First-principles data

hexagonal FeSi₂ (space group #191) was studied in HSE06, where its computed band gap equals 0.00 eV. As measured, FeSi2 (Cmce) has a band gap of 0.87 eV (direct, optical absorption). orthorhombic CrMoB₂ (space group #38) was studied in PBEsol+DMFT, where its computed band gap equals 0.00 eV. Within optB86b-vdW, triclinic C₁₄H₁₄N₄O₄ (space group #2) (at 1 GPa) is found to have a computed band gap of 1.56 eV. Within PBEsol, rhombohedral Ga₂B₃NAs₄ (space group #160) is found to have a computed band gap of 0.00 eV. Within HSE06, cubic SrPtF₆ (space group #225) (+4.5% biaxial strain in the (001) plane, other dimensions held) is found to have a computed band gap of 4.73 eV. orthorhombic In₂Te (space group #63) (at 2 GPa) was studied in HSE06, where its computed band gap equals 0.00 eV. trigonal Mo₃Co₄Sn₂ (space group #164) (+3.38% shear strain between [1-100] and [0001]) was studied in r2SCAN+rVV10, where its computed band gap equals 0.00 eV. CrB-type LaGa (space group #63) was studied in HSE06, where its computed band gap equals 0.00 eV. orthorhombic Ni₅Cu₃ (space group #65) was studied in HSE12s, where its computed band gap equals 0.00 eV. monoclinic V₃Co₂ (space group #15) (on the lattice of Mn3Co2) was studied in PBEsol, where its computed band gap equals 0.00 eV. trigonal Mn₂FePt₉ (space group #164) was studied in HISS, where its computed band gap equals 0.00 eV. monoclinic Cd₃Sn₂Se₂Te₃ (space group #12) was studied in HSE06, where its computed band gap equals 0.00 eV. triclinic C₄H₄GaI₃N₂ (space group #2) (-3.6% biaxial strain in the (010) plane) was studied in HISS+SOC, where its computed band gap equals 3.47 eV. monoclinic C₂H₇NS (space group #9) (at 3 GPa) was studied in TASK, where its computed band gap equals 5.51 eV. Within HSE06, monoclinic Ta₃HfO₈ (space group #13) is found to have a computed band gap of 0.00 eV. Within HISS, monoclinic Pb₃HgSSe₃ (space group #8) is found to have a computed band gap of 1.22 eV.